Calculated properties

Task: estimate the r²SCAN result for hexagonal Hf5Ga3B in P63/mcm, No. 193.
Answer: Drude plasma frequency 2.84 eV, root-mean-square Fermi velocity 3.33 ×10⁵ m/s, ρ_0 × λ 21.6 ×10⁻¹⁶ Ω m², lowest free-carrier plasma energy 1.67 eV, maximum plasma energy ħω_p 4.31 eV and resistivity scaling figure of merit ρλ for the best axis 10.1 ×10⁻¹⁶ Ω m²

Task: estimate the r²SCAN result for orthorhombic La3RuGa2 in Pnma, No. 62.
Answer: Drude plasma frequency 1.90 eV, root-mean-square Fermi velocity 1.94 ×10⁵ m/s, ρ_0 × λ 28.3 ×10⁻¹⁶ Ω m², lowest free-carrier plasma energy 1.70 eV, maximum plasma energy ħω_p 2.16 eV and resistivity scaling figure of merit ρλ for the best axis 22.6 ×10⁻¹⁶ Ω m²

Task: estimate the r²SCAN result for TiTa2Pt in P42/mmc.
Answer: Drude plasma frequency 3.46 eV, root-mean-square Fermi velocity 4.30 ×10⁵ m/s, ρ_0 × λ 18.2 ×10⁻¹⁶ Ω m², lowest free-carrier plasma energy 3.21 eV, maximum plasma energy ħω_p 3.90 eV and resistivity scaling figure of merit ρλ for the best axis 13.8 ×10⁻¹⁶ Ω m²

Task: estimate the r²SCAN result for monoclinic RuGa in C2/m, No. 12.
Answer: Drude plasma frequency 4.21 eV, root-mean-square Fermi velocity 5.24 ×10⁵ m/s, ρ_0 × λ 15.7 ×10⁻¹⁶ Ω m², lowest free-carrier plasma energy 3.14 eV, maximum plasma energy ħω_p 5.18 eV and resistivity scaling figure of merit ρλ for the best axis 11.1 ×10⁻¹⁶ Ω m²

Task: estimate the r²SCAN result for cubic TiVMoCo in F-43m, No. 216.
Answer: Drude plasma frequency 3.09 eV, root-mean-square Fermi velocity 3.53 ×10⁵ m/s and ρ_0 × λ 19.5 ×10⁻¹⁶ Ω m²

Q: What does r²SCAN give for monoclinic SrIr2Sb2 in P21/m, No. 11?
A: The Drude plasma frequency is 3.68 eV, the root-mean-square Fermi velocity is 4.90 ×10⁵ m/s, the ρ_0 × λ is 19.0 ×10⁻¹⁶ Ω m², the lowest free-carrier plasma energy is 2.37 eV, the maximum plasma energy ħω_p is 4.62 eV and the resistivity scaling figure of merit ρλ for the best axis is 12.3 ×10⁻¹⁶ Ω m².

Q: What does r²SCAN give for monoclinic LaHfZrN3 in P21/m, No. 11?
A: The Drude plasma frequency is 2.30 eV, the root-mean-square Fermi velocity is 2.79 ×10⁵ m/s, the ρ_0 × λ is 31.7 ×10⁻¹⁶ Ω m², the lowest free-carrier plasma energy is 2.22 eV, the maximum plasma energy ħω_p is 2.35 eV and the resistivity scaling figure of merit ρλ for the best axis is 29.7 ×10⁻¹⁶ Ω m².

Q: What does r²SCAN give for SrCaAg10 in Pmmm?
A: The Drude plasma frequency is 6.24 eV, the root-mean-square Fermi velocity is 9.64 ×10⁵ m/s, the ρ_0 × λ is 12.7 ×10⁻¹⁶ Ω m², the lowest free-carrier plasma energy is 5.35 eV, the maximum plasma energy ħω_p is 7.70 eV and the resistivity scaling figure of merit ρλ for the best axis is 9.01 ×10⁻¹⁶ Ω m².

Task: estimate the r²SCAN result for tetragonal Mg2AgGa in P4/mmm, No. 123.
Answer: Drude plasma frequency 8.21 eV, root-mean-square Fermi velocity 12.8 ×10⁵ m/s, ρ_0 × λ 9.72 ×10⁻¹⁶ Ω m², lowest free-carrier plasma energy 8.09 eV, maximum plasma energy ħω_p 8.27 eV and resistivity scaling figure of merit ρλ for the best axis 9.60 ×10⁻¹⁶ Ω m²

Q: What does r²SCAN give for rhombohedral Nb3Fe8Zn in R3m, No. 160?
A: The Drude plasma frequency is 2.68 eV, the root-mean-square Fermi velocity is 2.11 ×10⁵ m/s, the ρ_0 × λ is 16.3 ×10⁻¹⁶ Ω m², the lowest free-carrier plasma energy is 2.46 eV, the maximum plasma energy ħω_p is 2.78 eV and the resistivity scaling figure of merit ρλ for the best axis is 14.9 ×10⁻¹⁶ Ω m².

Task: estimate the r²SCAN+rVV10 result for rhombohedral PtRhTe2 in R3m, No. 160.
Answer: Drude plasma frequency 5.98 eV, root-mean-square Fermi velocity 7.59 ×10⁵ m/s, ρ_0 × λ 10.8 ×10⁻¹⁶ Ω m², lowest free-carrier plasma energy 4.32 eV, maximum plasma energy ħω_p 6.65 eV and resistivity scaling figure of merit ρλ for the best axis 8.90 ×10⁻¹⁶ Ω m²

Q: What does r²SCAN give for monoclinic Pd2AuSn4 in C2/m, No. 12?
A: The Drude plasma frequency is 5.94 eV, the root-mean-square Fermi velocity is 9.30 ×10⁵ m/s, the ρ_0 × λ is 13.5 ×10⁻¹⁶ Ω m², the lowest free-carrier plasma energy is 4.61 eV, the maximum plasma energy ħω_p is 7.01 eV and the resistivity scaling figure of merit ρλ for the best axis is 10.2 ×10⁻¹⁶ Ω m².

Q: What does r²SCAN give for orthorhombic Ru2ZnP in Cmcm, No. 63?
A: The Drude plasma frequency is 4.12 eV, the root-mean-square Fermi velocity is 4.53 ×10⁵ m/s, the ρ_0 × λ is 14.3 ×10⁻¹⁶ Ω m², the lowest free-carrier plasma energy is 3.38 eV, the maximum plasma energy ħω_p is 5.10 eV and the resistivity scaling figure of merit ρλ for the best axis is 9.68 ×10⁻¹⁶ Ω m².

Task: estimate the r²SCAN result for monoclinic Sc6Rh2O in P21/c, No. 14.
Answer: Drude plasma frequency 1.64 eV, root-mean-square Fermi velocity 1.63 ×10⁵ m/s, ρ_0 × λ 33.1 ×10⁻¹⁶ Ω m², lowest free-carrier plasma energy 1.29 eV, maximum plasma energy ħω_p 1.81 eV and resistivity scaling figure of merit ρλ for the best axis 27.8 ×10⁻¹⁶ Ω m²

Task: estimate the r²SCAN result for Mg2Ag5In5 in Pmmm.
Answer: Drude plasma frequency 6.26 eV, root-mean-square Fermi velocity 10.1 ×10⁵ m/s, ρ_0 × λ 13.4 ×10⁻¹⁶ Ω m², lowest free-carrier plasma energy 5.37 eV, maximum plasma energy ħω_p 7.03 eV and resistivity scaling figure of merit ρλ for the best axis 11.0 ×10⁻¹⁶ Ω m²

Q: What does r²SCAN give for orthorhombic Ti6NbRh5 in Immm, No. 71?
A: The Drude plasma frequency is 3.67 eV, the root-mean-square Fermi velocity is 3.61 ×10⁵ m/s, the ρ_0 × λ is 14.0 ×10⁻¹⁶ Ω m², the lowest free-carrier plasma energy is 2.92 eV, the maximum plasma energy ħω_p is 4.61 eV and the resistivity scaling figure of merit ρλ for the best axis is 8.84 ×10⁻¹⁶ Ω m².

Q: What does r²SCAN give for monoclinic Pd3Pt4In2 in C2/m, No. 12?
A: The Drude plasma frequency is 4.67 eV, the root-mean-square Fermi velocity is 5.19 ×10⁵ m/s, the ρ_0 × λ is 12.7 ×10⁻¹⁶ Ω m², the lowest free-carrier plasma energy is 4.23 eV, the maximum plasma energy ħω_p is 5.31 eV and the resistivity scaling figure of merit ρλ for the best axis is 10.7 ×10⁻¹⁶ Ω m².

Q: What does r²SCAN give for orthorhombic Hf3Ga in Cmcm, No. 63?
A: The Drude plasma frequency is 3.90 eV, the root-mean-square Fermi velocity is 3.51 ×10⁵ m/s, the ρ_0 × λ is 12.1 ×10⁻¹⁶ Ω m², the lowest free-carrier plasma energy is 2.44 eV, the maximum plasma energy ħω_p is 5.42 eV and the resistivity scaling figure of merit ρλ for the best axis is 6.82 ×10⁻¹⁶ Ω m².

Q: What does r²SCAN give for MoNi3Zn2 in P4/mmm?
A: The Drude plasma frequency is 5.01 eV, the root-mean-square Fermi velocity is 4.64 ×10⁵ m/s, the ρ_0 × λ is 10.1 ×10⁻¹⁶ Ω m², the lowest free-carrier plasma energy is 4.65 eV, the maximum plasma energy ħω_p is 5.17 eV and the resistivity scaling figure of merit ρλ for the best axis is 9.41 ×10⁻¹⁶ Ω m².

Task: estimate the r²SCAN result for tetragonal Ti4Mn3Ru in P4/mmm, No. 123.
Answer: Drude plasma frequency 4.19 eV, root-mean-square Fermi velocity 3.76 ×10⁵ m/s, ρ_0 × λ 11.4 ×10⁻¹⁶ Ω m², lowest free-carrier plasma energy 2.91 eV, maximum plasma energy ħω_p 4.70 eV and resistivity scaling figure of merit ρλ for the best axis 8.77 ×10⁻¹⁶ Ω m²

Q: What does r²SCAN give for Heusler GdCu2In?
A: The Drude plasma frequency is 4.16 eV, the root-mean-square Fermi velocity is 5.97 ×10⁵ m/s and the ρ_0 × λ is 18.0 ×10⁻¹⁶ Ω m².

Task: estimate the r²SCAN result for monoclinic Ni4Rh3Ir2 in C2/m, No. 12.
Answer: Drude plasma frequency 5.14 eV, root-mean-square Fermi velocity 3.34 ×10⁵ m/s, ρ_0 × λ 7.19 ×10⁻¹⁶ Ω m², lowest free-carrier plasma energy 4.36 eV, maximum plasma energy ħω_p 6.25 eV and resistivity scaling figure of merit ρλ for the best axis 5.03 ×10⁻¹⁶ Ω m²

Task: estimate the r²SCAN result for TiV3Ru4 in Pmmm.
Answer: Drude plasma frequency 4.95 eV, root-mean-square Fermi velocity 3.66 ×10⁵ m/s, ρ_0 × λ 8.32 ×10⁻¹⁶ Ω m², lowest free-carrier plasma energy 4.08 eV, maximum plasma energy ħω_p 5.33 eV and resistivity scaling figure of merit ρλ for the best axis 7.04 ×10⁻¹⁶ Ω m²

Q: What does r²SCAN give for hexagonal Sc3Pd2Al3Si in P-62m, No. 189?
A: The Drude plasma frequency is 3.15 eV, the root-mean-square Fermi velocity is 4.61 ×10⁵ m/s, the ρ_0 × λ is 24.1 ×10⁻¹⁶ Ω m², the lowest free-carrier plasma energy is 2.61 eV, the maximum plasma energy ħω_p is 4.03 eV and the resistivity scaling figure of merit ρλ for the best axis is 16.3 ×10⁻¹⁶ Ω m².